We ran r2SCAN meta-GGA on LaAgCdF6 [P42nm] and found that its in-plane (ab) electron effective mass is 0.59 m_0 and its electron effective mass along the c axis is 0.56 m_0.